First-principles data

1. tetragonal Na3SbS4 (P-421c): DFT-PBE theoretical E_gap 1.92 eV
2. ordered InAs0.5Sb0.5 (P4mm), point defect Ge_As (site 1 of 4), site fraction 1/8: DFT-PBE energy of substitution 0.28 eV
3. ordered W0.5Mo0.5Ge, (10-10) film, around 8 Å in thickness: DFT-PBE workfunction 4.22 eV
4. Sn3Si2CGe4 (Imm2), (100) surface, 8.0 Å film: PBE+D3(BJ) (remark: doubtful: it includes the strain energy of another functional's geometry) surface energy σ 0.97 J/m2